Computed values

## BaMnP2Se8 (P-3), Sb substituting for P, 1 in 6
r2SCAN results
length of lattice vector a: 6.288 Å
c: 9.071 Å
⟨d_NN⟩ (dopant site, 4-fold coordination): 2.507 Å
ΔV_atom/V_atom: 2.163 %

## As2Ge2Te5 (P-3m1, No. 164), substitutional Sb on the Ge site (SbGe), 25% Sb substitution
r2SCAN+rVV10 results
length of lattice vector a: 4.178 Å
c: 16.70 Å
⟨d_NN⟩ (dopant site, 6-fold coordination): 3.054 Å
ΔV_atom/V_atom: 2.415 %

## Al2O3 (aluminum oxide) (P63/mmc, No. 194)
HSE06 results
length of lattice vector a: 3.005 Å
c: 11.50 Å
ρ: 3.764 g cm⁻³
average nearest-neighbour interatomic distance: 1.863 Å
avg. distance from Al to its 5 NNs: 1.894 Å
expt.: a = 5.63 Å (χ), density = 3.35 g/cm³ (χ)

## Cu5In (Cmmm, No. 65)
r2SCAN results
length of lattice vector a: 3.793 Å
b lattice parameter: 10.91 Å
c: 3.782 Å
ρ: 9.182 g cm⁻³
average nearest-neighbour interatomic distance: 2.563 Å
smallest interatomic separation: 2.503 Å